Within HSE06, the (110) surface of SC16 GaAs (Pa-3) (7.3 Å film) (remark: doubtful: the cells may differ in a second way, such as a distortion that only some of them made, so their differences needn't come from the stated change) is found to have a calculated minimum vertical band gap of 1.226 eV. In the lab, bulk GaAs (F-43m) shows a band gap of 1.43 eV (bulk).
Within HSE06@PBE, monoclinic ordered Ga<sub>0.5</sub>Al<sub>0.5</sub>As (010) (No. 8) (film thickness 8.0 Å) is found to have a calculated minimum vertical band gap of 2.327 eV.